{"formula": "wurtzite AlN with La on 16.7% of the cation sites", "case": "(0001) film at +3% biaxial strain, one quasi-random Al40La8N48 cell", "xc": "r²SCAN+rVV10", "crystallographic density [g cm⁻³]": 4.026, "effective polar phonon frequency for E ⊥ c [1/cm]": 484, "effective polar-mode frequency along the c-axis [1/cm]": 458}
{"formula": "monoclinic (P21/c) ZrO2", "case": "clamped to the polar phase's (011) plane at -2% biaxial strain, in its own lowest orientation", "xc": "r²SCAN+rVV10", "crystallographic density [g cm⁻³]": 5.726, "effective infrared-active mode frequency [1/cm]": 328}
{"formula": "t-HfO2:Al (P42/nmc) with 12.5% Al on the cation sublattice and 3.12% charge-compensating V_O on the O sublattice", "case": "on a (111) polar-phase template at 0% epitaxial strain, in its own energetically favored orientation, one Hf28Al4O62 quasirandom configuration", "xc": "r²SCAN+rVV10", "remark": "the tetragonal cell is distorted, and is tetragonal only on average", "crystallographic density [g cm⁻³]": 9.606, "effective infrared-active mode frequency [1/cm]": 283}
{"formula": "tetragonal P42/nmc Hf0.5Zr0.5O2 with Sc substituting 6.25% of the cation sites and F substituting 3.12% of the anion sites", "case": "zero stress, one Hf15Zr15Sc2O62F2 special quasirandom structure (SQS)", "xc": "r²SCAN+rVV10", "crystallographic density [g cm⁻³]": 8.038}